Calculated properties

Formula; Symmetry; Theory; WF [eV]
SnInPt3 (0001) surface; R-3m; r2SCAN meta-GGA; 4.6